First-principles data

bare Cu(111) slab, reaction [I]* + Ru(EtCp)2 → EtCp* + [I]Ru(EtCp) (Ru(EtCp)2 = bis(ethylcyclopentadienyl)ruthenium) at a full inhibitor layer of iodoethane (bound by EtI → C2H5* + I*; 2.7 per nm²), A = 1.48 nm² per cell by r2SCAN+rVV10 (remark: not checked against measurements) -> reaction energy between isolated reactants and isolated products 3.25 eV
amorphous SiO<sub>2</sub> surface bearing 4.1 OH groups per nm², reaction [C5H15N2Si]* + Ru(tmm)(CO)3 → [C5H15N2Si]Ru(tmm)(CO)2* + CO (Ru(tmm)(CO)3 = tricarbonyl(trimethylenemethane)ruthenium) at a full inhibitor layer of tris(dimethylamino)(methyl)silane (bound by SiMe(NMe2)3 + H* → SiC5H15N2* + C2H7N; 1.4 per nm²), less one molecule per cell,, A = 1.45 nm² per cell by r2SCAN+rVV10 (remark: not checked against measurements; an unconfirmed saddle; one patch of a glass that a learned potential made; the slab has a lower form) -> E<sub>TS</sub> relative to the separated reactants 1.76 eV, barrier height measured from the adsorbed state 2.56 eV
CoAl in Pm-3m, in tension along [111], other stresses relaxed by r2SCAN meta-GGA (remark: run without spin, though a magnetic state lies lower at the highest stress) -> elastic strain energy per atom under a tensile strain of 1% 1.2 meV per atom, elastic strain energy per atom under a tensile strain of 2.5% 7.7 meV per atom, elastic strain energy per atom under a tensile strain of 5% 28.7 meV per atom, elastic strain energy per atom under a tensile strain of 7.5% 60.0 meV per atom, elastic strain energy per atom under a tensile strain of 10% 99.1 meV per atom, elastic strain energy per atom under a tensile strain of 12.5% 143.8 meV per atom
the aqueous cleavage of the Si-Si bond of Si(SiH3)F2-SiH3 (a cluster model of silicon) by acid hydrolysis with H3O⁺, 3 further explicit waters, etchant at 1 mol/L, an alternative to the lowest path found, associative path by ωB97M-V/C-PCM//B3LYP-D4 (remark: this method missed its lab check; probably too high, as the hydronium must stay beside the bond) -> effective activation Gibbs energy at 25 °C (maximum rise above the lowest preceding minimum, reactants included) 180.8 kJ/mol